Calculated properties

Formula; Functional; Remark; Migration barrier on the upper terrace, by hopping [eV]; Activation energy for adatom hopping along the foot of the step [eV]; Hopping barrier for interlayer transport down the step, measured from the upper-edge site [eV]; E_ES (hopping), descent saddle relative to terrace saddle [eV]; Step-descent barrier by exchange, from the upper step edge [eV]; ES barrier for descent by exchange, E_saddle(step) − E_saddle(terrace) [eV]
single Cr adatom at a close-packed step of Au(100); RPBE; the same calculation in r2SCAN+rVV10 missed its lab check on barriers; 0.651; 0.395; 0.804; 0.167; 0.182; -0.455
a single Pt adatom at an A step (with a square microfacet) of Ir(111); r2SCAN+rVV10; this method missed its lab check on barriers; 0.305; 0.872; 0.386; -0.122; 0.740; 0.232
single Hf adatom at a type-A step edge (square microfacet) of Cu(111); RPBE; "the same calculation in r2SCAN+rVV10 missed its lab check on barriers; the adatom is metastable, as it's lower once it enters or rearranges the surface"; 0.059; 0.259; 0.980; 1.013; 0.000; 0.034